Co2Ni2Cu (space group R-3m), +3% biaxial strain in the (0001) plane | DFT (PBEsol) | εzz (z normal to the (0001) plane) -1.701 %
ordered Si0.5Ge0.5 (space group P6_3mc), -1.5% biaxial strain in the (0001) plane | DFT (PBEsol) | εzz (z normal to the (0001) plane) 0.589 %
AlGaO3 (space group R32), -1% biaxial strain in the (0001) plane | DFT (PBEsol) | εzz (z normal to the (0001) plane) 0.652 %
hexagonal Ge2Bi2Te5 (space group P-3m1), -0.5% biaxial strain in the (0001) plane | r2SCAN+rVV10 | εzz (z normal to the (0001) plane) 0.523 %
Au2Ba3 (space group R-3), +2% biaxial strain in the (0001) plane | DFT (PBEsol) | εzz (z normal to the (0001) plane) -1.812 %
MgPb2S2Se (space group P-3m1), +1% biaxial strain in the (0001) plane | DFT (PBEsol) | εzz (z normal to the (0001) plane) -0.972 %
zirconium(IV) telluride (space group P-3m1), -0.5% biaxial strain in the (0001) plane | PBE+D3(BJ) | εzz (z normal to the (0001) plane) 0.256 %
wurtzite magnesium monosulfide, -0.8% biaxial strain in the (0001) plane | DFT (PBEsol) | εzz (z normal to the (0001) plane) 0.875 %
Zn2HgCdS4 (space group P3m1), -3% biaxial strain in the (0001) plane | DFT (PBE) | εzz (z normal to the (0001) plane) 2.098 %
HfSn2S6 (space group P-3m1), -2% biaxial strain in the (0001) plane | r2SCAN+D3(BJ) | εzz (z normal to the (0001) plane) 1.177 %
6H-cadmium diiodide (space group P-3m1), +1.5% biaxial strain in the (0001) plane | PBE+D3(BJ) | εzz (z normal to the (0001) plane) -1.190 %
hexagonal close-packed thulium, -1.5% biaxial strain in the (0001) plane | DFT-LDA | εzz (z normal to the (0001) plane) 0.329 %
MoVSe4 (space group P-6m2), -0.75% biaxial strain in the (0001) plane | rev-vdW-DF2 | εzz (z normal to the (0001) plane) 0.327 %
ordered NiGe0.25Si0.75 (space group R3), +2.4% biaxial strain in the (0001) plane | r2SCAN meta-GGA | εzz (z normal to the (0001) plane) -2.572 %
Cu3Co5 (space group P-6m2), +1.2% biaxial strain in the (0001) plane | DFT (PBE) | εzz (z normal to the (0001) plane) -0.752 %
ordered MoS0.5Se1.5 (space group P-6m2), -1% biaxial strain in the (0001) plane | PBE+D3(BJ) | εzz (z normal to the (0001) plane) 0.396 %
CrNbW2N4 (space group P3m1), -1% biaxial strain in the (0001) plane | r2SCAN meta-GGA | εzz (z normal to the (0001) plane) 0.512 %
ordered In1.5Al0.5O3 (space group R3), -1.2% biaxial strain in the (0001) plane | DFT (PBE) | εzz (z normal to the (0001) plane) 1.050 %
ordered Zr0.5Ti0.5N (space group P3m1), -0.5% biaxial strain in the (0001) plane | DFT-LDA | εzz (z normal to the (0001) plane) 0.426 %
Ga4In3P7 (space group R3m), -3% biaxial strain in the (0001) plane | DFT (PBEsol) | εzz (z normal to the (0001) plane) 1.618 %
WMoRu6 (space group P-6m2), +2% biaxial strain in the (0001) plane | DFT (PBEsol) | εzz (z normal to the (0001) plane) -1.252 %
SnVS2Se2 (space group P3m1), +0.8% biaxial strain in the (0001) plane | r2SCAN+D3(BJ) | εzz (z normal to the (0001) plane) -0.739 %
In2SeS (space group P-3m1), +1% biaxial strain in the (0001) plane | PBE+D3(BJ) | εzz (z normal to the (0001) plane) -0.701 %
alpha-gallium(III) phosphate (space group P3_121), +1.2% biaxial strain in the (0001) plane | DFT-LDA | εzz (z normal to the (0001) plane) -0.564 %
Ga2In3P2As3 (space group R3m), +1% biaxial strain in the (0001) plane | r2SCAN meta-GGA | εzz (z normal to the (0001) plane) -0.513 %
AlNbTiC (space group P-3m1), -1.5% biaxial strain in the (0001) plane | DFT (PBE) | εzz (z normal to the (0001) plane) 0.857 %
Nb2TaC3 (space group P-6m2), -1.2% biaxial strain in the (0001) plane | DFT (PBEsol) | εzz (z normal to the (0001) plane) 0.365 %
W2Ta2Se5Te3 (space group P3m1), -0.75% biaxial strain in the (0001) plane | PBE+D3(BJ) | εzz (z normal to the (0001) plane) 0.501 %
ordered Ge0.125Si0.875 (space group R3), -3% biaxial strain in the (0001) plane | DFT (PBEsol) | εzz (z normal to the (0001) plane) 1.782 %
alpha-titanium, -1% biaxial strain in the (0001) plane | DFT (PBE) | εzz (z normal to the (0001) plane) 0.835 %
Ir4Cd (space group R-3m), -1.5% biaxial strain in the (0001) plane | r2SCAN meta-GGA | εzz (z normal to the (0001) plane) 1.002 %
AlTi2N MAX phase, -1% biaxial strain in the (0001) plane | DFT (PBEsol) | εzz (z normal to the (0001) plane) 0.618 %